Computed values

## amorphous InGaO_x (In/Ga = 1/5), In atom (neighbours O at 2.06, 2.08, 2.10 and 2.27 Å; nearest metal Ga at 3.02 Å; 1.94 Å from the defect) at an O vacancy (charge +1; the missing O was bonded to 1 In and 2 Ga; nearest metals Ga at 1.7 Å, In at 1.9 Å, Ga at 2.3 Å, Ga at 3.2 Å and Ga at 3.4 Å)
r²SCAN results
remark: a learned potential made the glass; this form is never the stable one in HSE06
net s spin on the atom (in its PAW sphere): 0.039 electrons
net p spin on the atom (in its PAW sphere): 0.035 electrons
net d spin on the atom (in its PAW sphere): 0.018 electrons

## RhTi₂ (#139)
HSE06 results
remark: not checked against measurements
product ρλ of resistivity and mean free path (constant mean free path, along a): 13.1 ×10⁻¹⁶ Ω m²
product ρλ of resistivity and mean free path (constant mean free path, along c): 25.0 ×10⁻¹⁶ Ω m²
product ρλ of resistivity and mean free path (constant mean free path, averaged over directions): 15.6 ×10⁻¹⁶ Ω m²

## gaseous IrMeCl3, name: trichloro(methyl)iridium
r²SCAN-D4//ωB97X-D3(BJ) results
remark: not checked against measurements
vertical ionization energy: 8.90 eV
adiabatic ionization energy: 8.61 eV
vertical electron affinity: 2.69 eV

## HfPtAl (P-62c), r2SCAN structure
LAK results
mean Fermi velocity: 2.63 ×10⁵ m/s

## OH-terminated amorphous InGaZnO₄ (6.9 OH nm⁻²), Ga atom (in C2H6GaO; bonded to C and O, and to 2 O of the surface) of the adsorbed product of the step O-GaEt2* + H2O → O-GaEt(OH)* + C2H6 (earlier: GaEt3 binds at O-H and loses Et as C2H6), coverage 0.86 per nm²
PBEsol ΔSCF on r²SCAN+rVV10 geometries results
remark: its lab check passed, but had no case like this; one small patch, and a learned potential made the glass; the surface is metastable, as it has a lower form; its calibration, in a metal, may not carry over; the product may have lower forms
core-level Ga 2p3/2 binding energy (from the vacuum level of the adsorbate-free surface, calibrated to one measured line): 1122.15 eV

## amorphous GaZnO_x (Ga/Zn = 1/5), Zn atom (bonded to 4 O; 3.11 Å from the defect) at interstitial H (charge -1; as H on metal; nearest metals Ga at 1.6 Å, Zn at 2.0 Å, Zn at 2.8 Å, Zn at 2.9 Å and Zn at 3.1 Å)
r²SCAN results
remark: not checked against measurements; a learned potential made the glass; usually not the lowest form at this charge; includes a lasting rearrangement of the glass; without the cell's charged background, about 0.2 eV higher per unit of positive charge; with the core hole its sign may differ
initial-state Zn 1s binding-energy shift (relative to its element's mean in the defect-free film): -0.18 eV
initial-state Zn 1s binding-energy shift (relative to the same atom without the defect): 0.11 eV

## GePd₂Y (#62), r2SCAN structure, axes c < b < a
LAK results
ballistic conductance per area (across the (001) plane): 0.165 ×10¹⁵ S/m²
ballistic conductance per area (across the (100) plane): 0.225 ×10¹⁵ S/m²
ballistic conductance per area (across the (010) plane): 0.302 ×10¹⁵ S/m²
ballistic conductance per area (across the (110) plane): 0.254 ×10¹⁵ S/m²
ballistic conductance per area (across the (101) plane): 0.195 ×10¹⁵ S/m²
ballistic conductance per area (across the (011) plane): 0.226 ×10¹⁵ S/m²

## clean TiN (100) facet, bis(ethylcyclopentadienyl)ruthenium adsorbed on a full inhibitor layer of benzotriazole (bound by benzotriazole → C6H4N3* + ½ H2; 5.0 per nm²), less one molecule per cell,, 1.78 nm² cell
r²SCAN+rVV10 results
remark: not checked against measurements
molecular adsorption energy (negative if bound): -0.68 eV

## gas-phase dissociative electron attachment e⁻ + GeCl3(OtBu) → GeCl3 + OtBu⁻
B2GP-PLYP-D3(BJ)//ωB97X-D3(BJ) results
remark: not checked against measurements
thermochemical threshold energy at 0 K: 1.99 eV

## AlF₃/α-AlF₃(011̄2) with one AlF₃ unit added, reaction Al* + F* + CH4(g) → Al(CH3)* + HF(g) at the added Al atom (originally bonded to 5 F), 1.92 nm² cell
rev-vdW-DF2//r²SCAN+rVV10 results
remark: not checked against measurements
reaction energy of the ligand's uptake: 1.73 eV

## polar orthorhombic (Pca21) Hf0.25Zr0.75O2 with uncompensated vacancies on 4.69% of the O sites, stress-free, one quasi-random Zr24Hf8O61 cell
r²SCAN results
remark: not checked against measurements
lattice constant a: 5.272 Å
lattice constant b: 5.065 Å
lattice constant c: 5.060 Å

## 4H-SiC (P63mc), Mg on Si's site next to a vacancy of C, 4H polytype, charge -1, spin 1/2, on the hexagonal site of C and the quasi-cubic site of Si, about Cs symmetry, nucleus: Mg with 3 C at 2.09 to 2.12 Å, part of the defect, 3.0 Å from the atom with the most spin
PBEsol on HSE06 geometries results
remark: the isotropic part lacks core polarization
isotropic ²⁵Mg hyperfine coupling a: 0.37 MHz
axial ²⁵Mg hyperfine coupling b (A∥ = a + 2b): -0.20 MHz

## Al (#225), boron at an interstitial site, most stable site, B next to 6 Al, B taken from B2H6 with release of H2
r²SCAN+rVV10 on rescaled r²SCAN geometries results
remark: the same calculation in r2SCAN missed its lab check on heats of solution
solution energy (without zero-point energy): 1.57 eV
solution energy (with zero-point energy from r2SCAN): 1.24 eV

## gaseous TiFCl3, name: trichlorofluorotitanium
ωB97X-D3(BJ) results
Hirshfeld charge on the Ti atom: 0.52 e
Hirshfeld charge on the F atom: -0.19 e
Hirshfeld charge on each Cl atom: -0.11 e

## Hf(NEt2)4 adsorbed on Ru(0001), with a full layer of H in fcc hollows, coverage 0.63 per nm², reacted: HfC16H41N4 (with H from the surface, unbound)
rev-vdW-DF2 results
remark: not checked against measurements; other products may be lower
reactive adsorption energy from the gas (negative if exothermic): -1.41 eV

## the D022 Al3Ti(112) / 7.3 O atoms per nm² / D022 Al3Ti(112) junction, listed from the bottom up, close-packed rows parallel, the two leads aligned
PBEsol results
remark: the same calculation in r2SCAN missed its lab check; an idealized interface; a lower structure may exist
work of separation (at the weakest cut): 1.78 J/m²